{"compound": "ReTiV2S8", "space_group": "No. 6", "method": "BEEF-vdW", "remark": "doubtful: it includes the strain energy of another functional's geometry", "energy relative to the Pmm2 order with 57% unlike pairs [meV/atom]": 5.997}